Computed values

Crystal & Symmetry & System & Functional & Remark & ΔE$_B$(Al 2p) relative to the perfect crystal [eV] \\
\hline
alpha-Al$_2$O$_3$ & R-3c & vacancy–fluorine defect pair (V$_{O}$–F$_{O}$), charge +1, atom: Al with 4 O at 1.85 to 2.04 Å and 1 F at 1.99 Å, 1.7 Å from the defect & PBEsol ΔSCF on r2SCAN geometries & such values missed their lab check, which had only other elements & 0.19 \\